Calculated properties

With HSE06 hybrid DFT, we obtain for a V_O defect in the vicinity of the polar-face 4H-SiC/nitrided SiO2 interface (4.6 Å into the amorphous SiO2 from interface 1, the Si face, (0001), of 4H-SiC against nitrided SiO2, at a site bonded to 2 Si) (remark: one site in one model; this method missed its lab check; includes rebonding) a mass-weighted displacement ΔQ between the charge states (+2/0) of 17.0 amu^½ Å.
With r2SCAN meta-GGA, we obtain for a Si-on-N antisite defect (Si_N) in beta-Si3N4 (on the N site with 3 Si neighbours at a mean 1.74 Å, net spin 1 μB at charge 0 and 0 μB at charge -1, in a metastable form at charge 0) (remark: one charge is never the lowest (negative U)) a mass-weighted displacement ΔQ between the charge states (0/-1) of 3.51 amu^½ Å and a largest displacement of an atom between the charge states (0/-1) of 0.55 Å.
Calculations on a Mn dopant on a Si site (Mn_Si) in 4H-SiC [P6_3mc] (on the quasi-cubic site of Si, net spin 3 μB at charge 0 and 4 μB at charge -1) with HISS yield a mass-weighted displacement ΔQ between the charge states (0/-1) of 0.69 amu^½ Å and a largest displacement of an atom between the charge states (0/-1) of 0.08 Å.
With HSE06 hybrid DFT, we obtain for an O vacancy near the interface of amorphous Al2O3 on amorphous InGaZnO4 (0.6 Å into the amorphous Al2O3 from interface 1, at a site bonded to 3 Al) (remark: one site in one model; one charge is only metastable; not converged with the cell's size; a lower structure may be missing; this method missed its lab check; includes rebonding) a mass-weighted displacement ΔQ between the charge states (+2/0) of 17.7 amu^½ Å.
Calculations on Tc on Si's site in zinc-blende SiGe [F-43m] (an ordered alloy, net spin 2 μB at charge +1 and 1 μB at charge 0) with HSE06 hybrid DFT yield a mass-weighted displacement ΔQ between the charge states (+1/0) of 0.98 amu^½ Å and a largest displacement of an atom between the charge states (+1/0) of 0.05 Å.
Calculations on a Li dopant on a Hf site (Li_Hf) in monoclinic HfO2 [P2_1/c] (net spin 0 μB at charge -1 and 1 μB at charge -2, in a metastable form at charge -2) with HSE06 hybrid DFT (remark: one charge is never the lowest (negative U)) yield a mass-weighted displacement ΔQ between the charge states (-1/-2) of 6.91 amu^½ Å and a largest displacement of an atom between the charge states (-1/-2) of 0.91 Å.
With HSE06 hybrid DFT, we obtain for missing O atom near the interface of a SiO2 film on Si(111) (2.5 Å into the amorphous SiO2 from interface 2, at a site bonded to 2 Si) (remark: one site in one model; one charge is only metastable; this method missed its lab check; includes rebonding) a mass-weighted displacement ΔQ between the charge states (+2/0) of 13.0 amu^½ Å.
With HSE06 hybrid DFT, we obtain for a H–Ga defect pair (H_i–Ga_Si) in low quartz (SiO2) (net spin 1 μB at charge +1 and 0 μB at charge 0) a mass-weighted displacement ΔQ between the charge states (+1/0) of 2.22 amu^½ Å and a largest displacement of an atom between the charge states (+1/0) of 0.18 Å.
Calculations on P on In's site near the interface of HfO2 on In-terminated InP(001) (3.6 Å into the InP from interface 1, the upper cation-terminated (001) face of InP against HfO2, at a site bonded to 4 P) with HSE06 hybrid DFT (remark: one site in one model; includes a wider rearrangement of the stack; its depth differs with its charge; this method missed its lab check; includes rebonding) yield a mass-weighted displacement ΔQ between the charge states (+2/0) of 28.4 amu^½ Å.
Calculations on a native O interstitial (O_i) in α-Al2O3 (net spin 1 μB at charge +1 and 0 μB at charge 0) with HSE06 hybrid DFT yield a mass-weighted displacement ΔQ between the charge states (+1/0) of 3.89 amu^½ Å and a largest displacement of an atom between the charge states (+1/0) of 0.54 Å.
Calculations on a Ga vacancy near the interface of Al2O3 on GaN(0001) (3.4 Å into the GaN from interface 1, the Ga face, (0001), of GaN against Al2O3, at a site bonded to 4 N) with HSE06 hybrid DFT (remark: one site in one model; the defect moves or rebonds away from this site; includes a wider rearrangement of the stack; not converged with the cell's size; this method missed its lab check; includes rebonding) yield a mass-weighted displacement ΔQ between the charge states (+2/-3) of 19.0 amu^½ Å.
Calculations on interstitial H in wurtzite AlN [P63mc] (net spin 0 μB at charge +1 and 1 μB at charge 0, in a metastable form at charge +1) with HISS (remark: one charge is never the lowest (negative U)) yield a mass-weighted displacement ΔQ between the charge states (+1/0) of 1.91 amu^½ Å and a largest displacement of an atom between the charge states (+1/0) of 1.00 Å.